| Formula | Space group | Case | Functional | Remark | Result |
|---|---|---|---|---|---|
| GaBNSb | Pmn21, No. 31 | - | GGA-PBEsol | - | density of states within about 0.2 eV of the Fermi level 0.101 states/eV per atom; shear modulus (Hill average) 74.64 GPa; Young's modulus (Hill average) 184.1 GPa; Poisson's ratio (Hill average) 0.233; longitudinal speed of sound in a polycrystal 5.916 km/s; transverse speed of sound in a polycrystal 3.490 km/s |
| SnAu2 | P63/mmc, No. 194 | in the unit cell of Au2Ag | GGA-PBEsol | - | density of states within about 0.2 eV of the Fermi level 0.317 states/eV per atom |
| C40 VSi2 | P6422 | -2.4% uniaxial strain along [11-20], other dimensions held | r²SCAN | - | density of states within about 0.2 eV of the Fermi level 0.546 states/eV per atom; uniaxial stress, positive in tension -10.59 GPa |
| NbMoN2 | P-6m2 | - | GGA-PBE | - | density of states within about 0.2 eV of the Fermi level 0.413 states/eV per atom |
| SrNa4CS | P-6m2, No. 187 | - | GGA-PBEsol | - | density of states within about 0.2 eV of the Fermi level 0.189 states/eV per atom |
| AuPdGe2 | Pmn21, No. 31 | - | r²SCAN | - | density of states within about 0.2 eV of the Fermi level 0.370 states/eV per atom |
| Sn2Cu3Ni3 | Amm2, No. 38 | (001) biaxial strain, ε∥ = +1.5%, ε⊥ = 0 | GGA-PBEsol | - | density of states within about 0.2 eV of the Fermi level 0.532 states/eV per atom; energy relative to the unstrained cell 6.067 meV/atom; mean in-plane stress, positive in tension 4.952 GPa |
| Sn2Ag | Fm-3m, No. 225 | - | DFT-LDA | doubtful | density of states within about 0.2 eV of the Fermi level 0.531 states/eV per atom; mean Fermi velocity 10.35 10⁵ m/s |